According to PBEsol, a neutral Sr vacancy in SrCuF4 (I4/mcm) (24-atom cell, from the pure elements) has an energy of formation of 10.48 eV.
According to SCAN+rVV10, the V(Mg)^{×} defect in CaGeMg (P31m, no. 157) (27-atom simulation cell, with respect to the elemental phases) (remark: doubtful: it includes the strain energy of another functional's geometry) has an energy of formation of 1.74 eV.
At the PBEsol level, the v(B)^{×} defect (site 1 of 2) in B8ScV3 (P6/mmm, no. 191) (48-atom simulation cell, with respect to the elemental phases) shows an energy of formation of 2.62 eV.
At the MACE-MPA-0 (machine-learned potential) level, the Si(Ge)^{×} defect (14-fold site) in Ge3Si3Ta2W (C2, no. 5) (27-atom simulation cell, with respect to the elemental phases) shows an energy of formation of -0.49 eV.
At the r2SCAN level, a neutral Ni vacancy (12-fold site) in YNi3Zn2 (Cmmm) (36-atom cell, from the pure elements) shows an energy of formation of 1.16 eV.
At the r2SCAN level, the Fe(Pd)^{×} defect in Cl4FePd (I-4, no. 82) (24-atom simulation cell, with respect to the elemental phases) shows an energy of formation of -0.68 eV.
At the WC level, a neutral Sn interstitial in Mg14NiSn (Amm2) (32-atom cell, from the pure elements) (remark: doubtful: it includes the strain energy of another functional's geometry) shows an energy of formation of -0.36 eV.
According to PBEsol, the V(Rh)^{×} defect (12-fold site) in Ga2PtRh3 (P2/m, no. 10) (24-atom simulation cell, with respect to the elemental phases) has an energy of formation of 1.31 eV.
At the HSE06 level, a neutral Pb-on-S antisite (next to 3 Bi and 3 Pb) in Pb2Bi2S3Po2 (P-3m1) (36-atom cell, from the pure elements) (remark: doubtful: it includes the strain energy of another functional's geometry) shows an energy of formation of 2.96 eV.
According to PBEsol, the Ga(Fe)^{×} defect in Fe3GaSn2 (P6/mmm, no. 191) (36-atom simulation cell, with respect to the elemental phases) has an energy of formation of 0.73 eV.
At the SCAN level, the V(Rh)^{×} defect in Rh3Sr2Zn (R-3m, no. 166) (24-atom simulation cell, with respect to the elemental phases) (remark: doubtful: it includes the strain energy of another functional's geometry) shows an energy of formation of 0.99 eV.
According to HSE06, the V(O)^{×} defect (next to 2 Si) in HfO8Si2Sn (Cmmm, no. 65) (24-atom simulation cell, with respect to the elemental phases) has an energy of formation of 6.43 eV.
According to HSE06+D3(BJ), the Se(Sn)^{×} defect (next to 1 S and 5 Se) in ordered Sn0.5Ge0.5S0.25Se1.75 (Pm, no. 6) (24-atom simulation cell, with respect to the elemental phases) (remark: doubtful: it includes the strain energy of another functional's geometry) has an energy of formation of 2.16 eV.
At the BEEF-vdW level, a neutral S-on-Ti antisite (site 2 of 2) in ZrTi4S10 (P-3m1) (45-atom cell, from the pure elements) (remark: doubtful: it includes the strain energy of another functional's geometry) shows an energy of formation of 5.37 eV.
According to HSE06+D3(BJ), the F(i)^{×} defect in ordered WVS2.5Se1.5 (P3m1, no. 156) (36-atom simulation cell, with respect to the elemental phases) (remark: doubtful: it includes the strain energy of another functional's geometry) has an energy of formation of -1.67 eV.
At the r2SCAN+rVV10 level, the V(Ca)^{×} defect in CaS5Sn2 (Pmmn, no. 59) (32-atom simulation cell, with respect to the elemental phases) (remark: doubtful: it includes the strain energy of another functional's geometry) shows an energy of formation of 7.06 eV.
At the AM05 level, a neutral Au-on-Al antisite in HfAuAl (F-43m) (48-atom cell, from the pure elements) (remark: doubtful: it includes the strain energy of another functional's geometry) shows an energy of formation of 1.17 eV.
According to HSE06, the V(Ag)^{×} defect in AgLiO4Sr2 (P4/mmm, no. 123) (32-atom simulation cell, with respect to the elemental phases) (remark: doubtful: it includes the strain energy of another functional's geometry) has an energy of formation of 3.79 eV.
At the HSE06 level, the Cu(Pd)^{×} defect (next to 6 Cu, 3 In and 3 Pd) in Cu3In2Pd4 (C2/m, no. 12) (36-atom simulation cell, with respect to the elemental phases) (remark: doubtful: it includes the strain energy of another functional's geometry) shows an energy of formation of 0.76 eV.
At the r2SCAN+D3(BJ) level, the Ca(Pd)^{×} defect in Ca3Pd2 (R-3, no. 148) (supercell size: 30 atoms, chemical potential limit: Pd-rich) (remark: doubtful: it includes the strain energy of another functional's geometry) shows an energy of formation of 3.71 eV.
According to r2SCAN, a neutral Al-on-Sc antisite (site 1 of 2) in Sc3InAl2N6 (P2/m) (24-atom cell, from the pure elements) (remark: doubtful) has an energy of formation of 1.52 eV.
According to N12, the V(Ru)^{×} defect (8-fold site) in Al3CoNi2Ru2 (R3m, no. 160) (32-atom simulation cell, with respect to the elemental phases) (remark: doubtful: it includes the strain energy of another functional's geometry) has an energy of formation of 1.43 eV.
According to HSE06, a neutral Mo-on-Te antisite (site 5 of 6) in WMo3Se2Te6 (Cm) (24-atom cell, from the pure elements) (remark: doubtful: it includes the strain energy of another functional's geometry) has an energy of formation of 4.55 eV.
According to HSE06, the N(i)^{×} defect in C4MoNTi4 (R-3m, no. 166) (40-atom simulation cell, with respect to the elemental phases) (remark: doubtful: it includes the strain energy of another functional's geometry) has an energy of formation of 3.88 eV.
At the r2SCAN level, the v(V)^{×} defect in Rh7V (Fm-3m, no. 225) (supercell size: 32 atoms, chemical potential limit: Rh-rich) shows an energy of formation of 0.70 eV.
At the r2SCAN level, the Sb(S)^{×} defect (site 3 of 4) in a sheet of S4Sb6Se2Te3 (30-atom simulation cell, with respect to the elemental phases) (remark: doubtful: it includes the strain energy of another functional's geometry) shows an energy of formation of 1.14 eV.
At the PET-OMAD-S (machine-learned potential) level, the V(Nb)^{×} defect (site 4 of 4) in MoNb4S10 (R3m, no. 160) (45-atom simulation cell, with respect to the elemental phases) (remark: doubtful: it includes the strain energy of another functional's geometry) shows an energy of formation of 5.43 eV.
At the MACE-MPA-0 (machine-learned potential) level, the H(i)^{×} defect in Hf5Sb3 (Fmmm, no. 69) (supercell size: 32 atoms, chemical potential limit: Hf-rich) shows an energy of formation of -0.62 eV.
At the TM level, the V(N)^{×} defect (site 5 of 5) in CN5Ta2W4 (P3m1, no. 156) (48-atom simulation cell, with respect to the elemental phases) (remark: doubtful: it includes the strain energy of another functional's geometry) shows an energy of formation of 3.43 eV.
At the SevenNet-0 (machine-learned potential) level, the V(U)^{×} defect in K2O4U (I4/mmm, no. 139) (35-atom simulation cell, with respect to the elemental phases) shows an energy of formation of 19.65 eV.
At the r2SCAN level, the V(Ti)^{×} defect (site 3 of 3) in InIr4Ti3 (P4/mmm, no. 123) (32-atom simulation cell, with respect to the elemental phases) shows an energy of formation of 3.30 eV.
According to PBEsol, a neutral Ga-on-Y antisite in Y2IrNi3Ga4 (P-4m2) (30-atom cell, from the pure elements) has an energy of formation of 2.99 eV.